Computed values

Formula	Theory	Remark	Result
the gas-phase reaction AlH3(N(CH3)3) → AlH3 + N(CH3)3	r2SCAN+rVV10//PBE0-D3(BJ)	the same calculation in ωB97M-V missed its lab check	ΔHr(T = 298 K) 142.2 kJ mol⁻¹
the gas-phase silylation Ir(CH2CHCHCH2)Cp + SiH4 → Ir(CH2CHCHCH2)(SiH3) + CpH	ωB97M-V//ωB97X-D3(BJ)	not checked against measurements	ΔHr(T = 298 K) 204.0 kJ mol⁻¹; reaction free energy ΔG at 100 °C and 1 bar 182.5 kJ mol⁻¹; reaction free energy ΔG at 200 °C and 1 bar 176.6 kJ mol⁻¹; reaction free energy ΔG at 300 °C and 1 bar 170.6 kJ mol⁻¹; reaction free energy ΔG at 400 °C and 1 bar 164.6 kJ mol⁻¹